gadolinium nickel boride (GdNi2B2) (C2/c) by r2SCAN -> bulk modulus K 170 GPa